Calculated properties

surface site with coordination number 5 on α-AlF$_{3}$(01$\bar{1}$2), ligand transfer F* + AlCl(CH3)2 → Cl* + AlF(CH3)2, which hands Cl to a top Al atom (originally bonded to 5 F), 1.92 nm² cell by r²SCAN+rVV10 (remark: not checked against measurements; the ligand ends on another atom) => reaction energy from the most strongly bound state found to the separated products 2.94 eV
AlN(10-10), with one OH on each top Al and one H on each top N, band of the Al-O stretch of O bonded to Al and Hf (mixed with the Hf-O stretch of O bonded to Al and Hf; one mode per cell) at the reacting site after the step O-H* + HfCl4 → O-HfCl3* + HCl, 0.9 nm² cell by rev-vdW-DF2 (remark: not checked against measurements; the product may have lower forms) => out-of-plane IR intensity per cell 180 km/mol
a 5-atom Nb cluster on α-cristobalite SiO2(101) with 4.9 single silanols per nm², lowest form found, unreacted with the surface by DFT-PBEsol (remark: the same calculation in r2SCAN+rVV10 missed its lab check; may include a change of the surface itself; rests on an intact structure that is metastable against reacting with the surface) => cluster binding energy per atom vs. separated adatoms on the surface (positive = bound) 3.81 eV, reaction energy for cluster(N) → cluster(N−1) + isolated adatom, all adsorbed 5.36 eV, energy per atom above the bulk-metal reference 2.85 eV, fragmentation energy, N → 3 + 2 atoms, both fragments adsorbed 4.84 eV
amorphous ternary oxide containing gallium and zinc in a mole ratio of 1 to 2, Ga atom (bonded to 4 O; 3.82 Å from the defect) at an O vacancy (charge 0; the missing O was bonded to 1 Ga and 3 Zn; nearest metals Zn at 1.4 Å, Ga at 1.7 Å, Zn at 2.5 Å, Zn at 2.7 Å and Zn at 2.8 Å) by DFT-r2SCAN (remark: such values missed their lab check; a learned potential made the glass) => gallium-71 quadrupolar coupling C_Q 20.0 MHz, asymmetry parameter η of the electric field gradient tensor 0.72
amorphous In-Ga oxide (In:Ga = 3:1), In atom (bonded to 5 O; to 6 O without the defect; 3.61 Å from the defect) at an O vacancy (charge +2; the missing O was bonded to 2 In and 2 Ga; nearest metals Ga at 2.2 Å, Ga at 2.3 Å, In at 2.3 Å, In at 2.4 Å and Ga at 3.6 Å) by DFT-r2SCAN (remark: not checked against measurements; a learned potential made the glass; without the cell's charged background, about 0.2 eV higher per unit of positive charge; with the core hole its sign may differ) => initial-state In 1s core-level binding energy shift relative to the In average in the defect-free film 0.12 eV, change in the atom's initial-state In 1s binding energy on introducing the defect 0.09 eV
a-In–Ga–Zn–O with cation ratio In:Ga:Zn = 2:1:2, In atom (neighbours O at 2.03, 2.06, 2.18, 2.19 and 2.58 Å; nearest metal In at 3.18 Å; 2.13 Å from the defect) at an O vacancy with one H 3.6 Å away (charge 0; as H on metal; the missing O was bonded to 1 In, 1 Ga and 1 Zn; the metals nearest to the vacant site are In at 1.9 Å, In at 2.0 Å, In at 2.1 Å, In at 3.3 Å and In at 3.8 Å) by DFT-r2SCAN (remark: a learned potential made the glass; this form is never the stable one in HSE06) => atomic s spin population ρ$_{s}$ in the PAW sphere 0.006 electrons, p spin population ρ$_{p}$ inside the atom's PAW sphere 0.006 electrons, net spin of d character in the atom's projector augmented-wave sphere 0.003 electrons
initially bare hexagonal La$_{2}$O$_{3}$(0001) after adsorption of 5.8 HF per nm², 1.20 nm² cell by r²SCAN+rVV10 (remark: a rebuilt layer, which a real surface needn't reach) => average Bader atomic charge before the modification, for lifted surface O bonded to 1 of the added H -1.43 e, mean Bader charge after the modification, lifted surface O bonded to 1 H of the added atoms -1.32 e, mean d(O–La) of intact back bonds before modification (lifted surface O bearing 1 added H) 2.721 Å, mean intact O–La back-bond length after modification for a raised surface O atom bound to 1 added H 2.627 Å
added oxygen atom in amorphous Ni$_{50}$Ta$_{50}$, in one cell, at the highest saddle of the easiest endless path, with nearby atoms Ni 1.87, Ta 2.01, Ta 2.05, Ta 2.12 Å away by DFT-r2SCAN (remark: a learned potential made the glass) => Bader atomic charge q(O) -1.28 e, approximate partial volume of O 8.6 Å^3, largest single-atom displacement in the host matrix (species: Ta) 0.75 Å
W (space group Pm$\bar{3}$n), Zn dissolved by PBEsol on r²SCAN geometries (remark: the same calculation in r2SCAN missed its lab check on differences between solutes) => Q$_{vac}$ (equilibrium, from the most stable site) 6.46 eV
reaction Co(acac)3* → Co(CH3C(O)CHC(CH2)O)(acac)2* + H* on Si-terminated CoSi2(111) precovered with 5.4 Cl per nm², 1.49 nm² cell, acac: acetylacetonate by RPBE//rev-vdW-DF2 (remark: the reactant is unbound in this method, so this means little) => E$_{a}$ from the adsorbed reactant 0.98 eV
amorphous ternary oxide containing gallium and zinc in a mole ratio of 1 to 5, O atom (bonded to 4 Zn; 3.47 Å from the defect) at an O vacancy with one H 2.3 Å away (charge -1; as H on metal; the missing O was bonded to 2 Ga and 1 Zn; the metals nearest to the vacant site are Ga at 1.6 Å, Ga at 1.8 Å, Zn at 2.5 Å, Zn at 2.9 Å and Zn at 3.3 Å) by DFT-r2SCAN (remark: such values missed their lab check; a learned potential made the glass; metals trap two of the electrons, and in HSE06 such forms are almost never as stable as charge +1) => ¹⁷O quadrupole coupling constant (C_Q) -1.58 MHz, asymmetry parameter η of the electric field gradient tensor 0.68
TiN (space group Fm$\bar{3}$m), open step along [11$\bar{2}$] on the Ti-terminated (111) surface, unreconstructed, one layer high, from the vicinal (7 11 9) surface with terraces 13.4 Å wide, second lowest-energy edge termination in PBEsol at midway chemical potentials, whose least coordinated atom is Ti with 2 neighbours, stoichiometric, for the Ti atom with 4 neighbours within 2.53 Å by DFT-PBEsol => outward relaxation perpendicular to the vicinal surface relative to the bulk-terminated position -0.12 Å, mean signed deviation of bond lengths from their bulk values -2.6 %, ε$_{d}$ − E$_{F}$ (occupied states only) -2.91 eV
cubic diamond (C), (S$_{\mathrm{C}}$ + S$_{\mathrm{C}}$) complex, charge +1, spin 1/2, about C2h symmetry, nucleus: S with 3 C at 1.67 to 1.73 Å and 1 S at 1.70 Å, part of the defect and with the most spin, mean of 2 alike by DFT-HSE06 (remark: the isotropic part lacks core polarization) => ³³S principal hyperfine coupling constant of smallest magnitude 4.25 MHz, intermediate-magnitude principal value of the ³³S hyperfine tensor -16.3 MHz, ³³S HFC tensor principal component (largest in magnitude) -22.8 MHz
In$_{2}$O$_{3}$ (amorphous), O atom (bonded to 4 In; 3.12 Å from the defect) at an O vacancy (charge +2; the missing O was bonded to 3 In; nearest metals In at 2.3 Å, In at 2.3 Å, In at 2.6 Å, In at 3.0 Å and In at 3.5 Å) by HSE06 on r²SCAN geometries (remark: such values missed their lab check; a learned potential made the glass; includes a lasting rearrangement of the glass) => ¹⁷O quadrupole coupling constant (C_Q) 3.87 MHz
Si vacancy near the interface of a HfO$_{2}$/SiO$_{2}$ stack on Si(110), 0.6 Å into the Si from interface 4, the lower (110) face of Si against SiO2, at a site bonded to 1 O + 3 Si by DFT-HSE06 (remark: one site in one model; the defect moves or rebonds away from this site) => integrated spin density in charge state 0 0.00 μ_B, shortest O-Si distance across the vacancy in charge state 0 1.64 Å
m-ZrO$_{2}$, point defect Ba$_{\mathrm{Zr}}$, charge -1, spin 1/2, about C1 symmetry, nucleus: Zr with 7 O at 1.99 to 2.36 Å, 2.29 Å from the atom with the most spin by DFT-HSE06 (remark: this charge is never the stable one; the isotropic part is numerically unsure by about 3 MHz; the isotropic part lacks core polarization) => isotropic ⁹¹Zr HFCC 12.9 MHz
gaseous MgPh2, name: diphenylmagnesium by r²SCAN-D4//ωB97X-D3(BJ) (remark: not checked against measurements) => VIE 7.94 eV, adiabatic ionisation energy 7.57 eV, adiabatic electron affinity E$_{ea}$ 0.74 eV, vertical electron detachment energy of the anion 1.27 eV
amorphous ternary oxide containing indium and zinc in a mole ratio of 2 to 1, O atom (bonded to 2 In and 1 Zn; to 3 In and 1 Zn without the defect; 3.93 Å from the defect) at interstitial H (charge -1; as a hydroxyl; nearest metals In at 2.4 Å, In at 2.6 Å, Zn at 2.7 Å, Zn at 2.7 Å and In at 2.8 Å) by LAK on r²SCAN geometries (remark: such values missed their lab check; a learned potential made the glass; it may ionize in a larger cell; metals trap two of the electrons, and in HSE06 such forms are almost never as stable as charge +1; the sign means little, as η is near 1) => ¹⁷O quadrupole coupling constant (C_Q) -1.03 MHz
AlH(CH$_{3}$)$_{2}$* + NiCl$_{2}$* → AlH(CH$_{3}$)$_{2}$Cl* + NiCl* step on the (100) surface of NiAl with Al termination by harmonic transition-state theory on optB88-vdW//rev-vdW-DF2 (remark: the same calculation in rev-vdW-DF2 missed its lab check on barriers; a bond is so stretched that an adsorbate may be little more than its pieces) => 300 °C reverse rate constant per site at unit coverages, log10(k/s⁻¹) 9.6
a shorted capacitor of wurtzite Al0.75Y0.25N (0001) between C-ended TaC(111) electrodes, 8 cation planes thick, ordered alloy with zigzag chains of the rarer cation, rock-salt TaC strained to fit the film, abrupt single-domain model by PBEsol on r²SCAN+rVV10 geometries (remark: the same calculation in HSE06 missed its lab check; the electrode is strained by up to 6.2%) => n-type SBH (polarization away from the interface) 0.87 eV, conduction-band offset from the electrode Fermi level (P toward the interface) 1.70 eV, Schottky barrier for holes Φ$_{Bp}$ (P away from the contact) 1.85 eV, hole barrier height for polarization directed toward the interface 1.02 eV
gaseous GeF4(OMe2), name: (dimethyl ether)tetrafluorogermanium by binary-encounter-Bethe (BEB) theory on G0W0 levels//ωB97X-D3(BJ) (remark: this method missed its lab check) => maximum total electron ionization cross section σ$_{max}$ 14.3 Å²
added nitrogen atom in amorphous TaC, in one cell, at the highest saddle of the easiest endless path, with nearby atoms C 1.46, Ta 1.93, Ta 1.96, Ta 2.46 Å away, without zero-point energy by RPBE on rescaled r²SCAN geometries (remark: not checked against measurements; for H in metallic glasses such barriers are mostly above the measured ones; a learned potential made the glass) => per-atom activation energy of the permeation coefficient with N$_{2}$ gas as the reference state 2.33 eV
TiSi (space group Pnma), randomly placed interstitial C atoms, 6.2 per 100 lattice sites, atoms at rest, averaged over directions by PBEsol + Kubo-Greenwood (remark: not checked against measurements; may be somewhat high, as the method gives the perfect crystal a resistivity too; the host has few or slow carriers, so it may be off severalfold; the interstitials may not be on their most stable site) => ρ$_{res}$ 130 μΩ-cm, ρ$_{res}$/c (c = defect concentration) 21 μΩ cm per % of sites
anatase (TiO$_{2}$), point defect Ru$_{\mathrm{i}}$, in the lowest form on its migration path by DFT-HSE06 (remark: not checked against measurements) => P$_{min}$ (q = +2, E$_{F}$ at VBM), lowest principal value of the elastic dipole tensor P$_{ij}$ (P > 0 for expansion) 8.1 eV, intermediate principal value of the force dipole tensor (elastic dipole, positive for dilation of the crystal) in the +2 charge state, E$_{F}$ at the valence band top 15.5 eV, largest elastic dipole eigenvalue at charge +2, Fermi energy at the valence-band maximum (positive if the lattice expands) 15.8 eV
a-In–Ga–Zn–O with cation ratio In:Ga:Zn = 1:2:1, Ga atom (bonded to 6 O; to 5 O without the defect; 3.67 Å from the defect) at an O vacancy with one H 2.4 Å away (charge -1; as H on metal; the missing O was bonded to 3 Ga; the metals nearest to the vacant site are Ga at 1.4 Å, Zn at 2.0 Å, Ga at 2.3 Å, Zn at 3.0 Å and Ga at 3.2 Å) by HSE06 on r²SCAN geometries (remark: such values missed their lab check; a learned potential made the glass; metals trap two of the electrons, and in HSE06 such forms are almost never as stable as charge +1) => gallium-71 quadrupolar coupling C_Q 16.5 MHz
HfN (space group Fm-3m), free-standing 0.48 nm thick (110) film, 3 atomic layers, 300 K, current along [1-10] by RPBE on rescaled r²SCAN geometries (remark: not checked against measurements) => width-normalized ballistic conductance 6.70 G₀/nm, area-specific ballistic conductance G$_{bal}$/A 1.08 ×10¹⁵ S/m², ballistic conductance per unit area relative to bulk 0.951, conductivity ratio σ/σ$_{bulk}$ assuming equal, constant relaxation times 0.526, majority-spin fraction of the ballistic conductance 65 %
layered hexagonal (held flat) Zn0.67Mg0.33O with uncompensated vacancies on 4.17% of the O sites, stress-free, one quasi-random Zn32Mg16O46 cell by DFT-PBEsol (remark: not checked against measurements) => energy difference from the wurtzite phase, E − E$_{wurtzite}$ 64.6 meV per formula unit
GaN, (Li$_{\mathrm{Ga}}$ + Be$_{\mathrm{i}}$) complex, charge +1, spin 1/2, about Cs symmetry, nucleus: Ga with 4 N at 1.89 to 2.03 Å and 1 Li at 2.28 Å, 2.03 Å from the atom with the most spin by DFT-HSE06 (remark: the isotropic part lacks core polarization) => gallium-69 hyperfine parameter along the principal axis of weakest coupling -83.7 MHz, gallium-69 hyperfine parameter along the principal axis of second-strongest coupling -94.3 MHz, largest-magnitude principal value of the ⁶⁹Ga hyperfine tensor -96.8 MHz
bare Si(111), with adatoms and rest atoms (2×2), Cl atom (in ClH2Si; bonded to Si) of reacted SiH2Cl2 (split into ClH2Si (on Si) and Cl (on Si)), coverage 0.65 per nm² by r²SCAN ΔSCF on r²SCAN+rVV10 geometries (remark: its lab check passed, but had no case like this; the real surface's full reconstruction is left out; other products may be lower) => Cl 2p3/2 binding energy (referenced to the vacuum level of the adsorbate-free surface, calibrated to one measured line) 204.45 eV
gaseous methyltrioxorhenium (ReO3Me), O atom (bonded to Re; one of 3 alike), isolated molecule by all-electron r²SCAN ΔSCF on r²SCAN+rVV10 geometries (remark: its lab check passed, but lacked some of these elements) => O 1s CLS relative to O coordinated to 2 H in an isolated H$_{2}$O molecule -1.66 eV
a-In–Ga–Zn–O with cation ratio In:Ga:Zn = 5:1:3, O atom (bonded to 4 In at 2.14 to 2.38 Å), defect-free, quenched sample 5 by LAK on r²SCAN geometries (remark: such values missed their lab check; a learned potential made the glass) => ¹⁷O quadrupole coupling constant (C_Q) 1.15 MHz
Ni-for-Ru substitution at the Σ9 (221)[1$\bar{1}$0] STGB of CsCl-type RuAl, substituting for Ru 1.3 Å from the boundary plane, one solute atom per 0.80 nm² by DFT-r2SCAN (remark: not checked against measurements) => solute segregation energy, referenced to a substitutional site in bulk RuAl (negative values favour segregation) 0.07 eV